| Crystal | Symmetry | System | Theory | Remark | Result | experimental value |
|---|---|---|---|---|---|---|
| In2AlAs3 | Cmc21 | (110) surface, 8.2 Å film | HSE06 | - | computed direct gap E$_g$,dir 2.050 eV | - |
| BaCaCdPAs | Cmc2$_1$ | (100) slab, 4.4 Å thin film | PBEsol | - | computed direct gap E$_g$,dir 0.778 eV | - |
| ordered Rb$_{0.5}$Li$_{0.5}$Br | Immm | (100) slab, 6.4 Å thin film | HSE06 | - | computed direct gap E$_g$,dir 4.749 eV | - |
| RbScO$_2$ | - | thin film exposing the (110) face, thickness ≈ 10 Å, indices referred to the ordered cell, Na substituted for the outermost Rb | HSE06 | - | computed direct gap E$_g$,dir 4.168 eV | - |
| hexagonal YH3O3 | P63/m | - | HSE06 | - | computed direct gap E$_g$,dir 5.580 eV | - |
| CdGaAsS | R3m | - | HSE06 | - | computed direct gap E$_g$,dir 1.345 eV; hole conductivity effective mass (directional harmonic mean) 0.171 m_e | - |
| Li$_4$BaAs$_2$ | R$\bar{3}$m | (10$\bar{1}$1) slab, 11.4 Å thin film | PBEsol | - | computed direct gap E$_g$,dir 1.228 eV | - |
| ordered Cs$_{0.5}$Na$_{2.5}$Bi | P3m1 | (11$\bar{2}$0) slab, 10.9 Å thin film | PBEsol | doubtful: the gap is so narrow that the bands may be crossed or inverted | computed direct gap E$_g$,dir 0.137 eV | - |
| Rb2SnZn2Te4 | C2/m | (010) surface, 8.9 Å film | HSE06 | - | computed direct gap E$_g$,dir 1.730 eV | - |
| FrNa2SbS4 | I-42m | (100) surface, 3.7 Å film | TASK | - | computed direct gap E$_g$,dir 3.417 eV | - |
| Ti$_2$Pd$_2$GaBi | I$\bar{4}$2d | (110) slab, 4.3 Å thin film | PBEsol | doubtful: the gap is so narrow that the bands may be crossed or inverted | computed direct gap E$_g$,dir 0.107 eV | - |
| Ba2Cu2O3 | - | (100) film, about 13 Å thick (on the ordered crystal's own axes) | HISS | - | computed direct gap E$_g$,dir 3.876 eV | - |
| BeSnSb$_2$ | I$\bar{4}$2d | (110) slab, 19.2 Å thin film | v2-sregTM | doubtful: the gap is so narrow that the bands may be crossed or inverted | computed direct gap E$_g$,dir 0.381 eV | - |
| NaBeP | P$\bar{6}$m2 | (11$\bar{2}$0) slab, 14.6 Å thin film | r²SCAN | - | computed direct gap E$_g$,dir 1.418 eV | - |
| MgHg2S3 | Cmc21 | - | PBEsol | - | computed direct gap E$_g$,dir 0.721 eV | - |
| NaPdO$_6$I | P312 | (11$\bar{2}$0) slab, 10.3 Å thin film | HLE16 | doubtful: the gap is so narrow that the bands may be crossed or inverted | computed direct gap E$_g$,dir 0.100 eV | - |
| Cs2MgCl4 | I4/mmm | (100) surface, 5.1 Å film | N12-SX | - | computed direct gap E$_g$,dir 5.827 eV | - |
| trigonal CoPbO6At | P312, #149 | - | HSE06 | - | computed direct gap E$_g$,dir 1.769 eV | - |
| ordered MgSn$_{0.5}$Si$_{0.5}$P$_2$ | I$\bar{4}$ | (100) slab, 14.5 Å thin film | HSE06 | - | computed direct gap E$_g$,dir 1.686 eV | - |
| Zn3S2Te | P3m1 | - | optB88-vdW | - | computed direct gap E$_g$,dir 0.366 eV | - |
| Fr$_2$RbSb | P6$_3$/mmc | (0001) slab, 6.0 Å thin film | r²SCAN+D3(BJ) | - | computed direct gap E$_g$,dir 0.672 eV | - |
| Ca2ZnO3 | Cmc21 | (110) surface, 11.2 Å film | r²SCAN+D3(BJ) | doubtful: the cells may differ in a second way, such as a distortion that only some of them made, so their differences needn't come from the stated change | computed direct gap E$_g$,dir 2.299 eV | - |
| antifluorite Ca$_2$Sn | - | (110) slab, 10.6 Å thin film | r²SCAN | - | computed direct gap E$_g$,dir 0.882 eV | bulk Ca2Sn (Pnma): band gap = 0.9 eV (298 K) |
| ordered Cd$_{0.5}$Zn$_{0.5}$S | P$\bar{4}$m2 | (100) slab, 5.9 Å thin film | LDA | - | computed direct gap E$_g$,dir 2.029 eV | - |
| TlHBr2 | I4/mcm | (100) surface, 7.3 Å film | r²SCAN | - | computed direct gap E$_g$,dir 3.260 eV | - |
| ordered Ge$_{0.75}$Si$_{0.25}$ | I$\bar{4}$2d | (110) slab, film thickness: 11.9 Å, termination: H | HSE06 | - | computed direct gap E$_g$,dir 1.537 eV; surface formation energy with respect to the bulk and H$_2$ molecules 0.261 J/m^2 | - |
| InAl2P2As | - | (100) film, about 8 Å thick (on the ordered crystal's own axes), with Sb for the outermost As | PBEsol | - | computed direct gap E$_g$,dir 1.097 eV | - |
| CaLa2ThN4 | I4/mmm | (100) surface, 7.7 Å film | HSE06 | - | computed direct gap E$_g$,dir 2.027 eV | - |
| CaLaCuTe3 | P21/m | - | HSE06 | - | computed direct gap E$_g$,dir 1.139 eV | - |
| NaCaP | F$\bar{4}$3m | (110) slab, 9.5 Å thin film | sX-LDA | - | computed direct gap E$_g$,dir 1.662 eV | - |
| CsRbPdS$_2$ | Imm2 | (100) slab, 11.0 Å thin film | HSE03 | - | computed direct gap E$_g$,dir 1.120 eV | - |
| ordered In$_{0.2}$Ga$_{0.8}$Sb | I$\bar{4}$ | (100) slab, 19.6 Å thin film | HSE06 | - | computed direct gap E$_g$,dir 1.201 eV | - |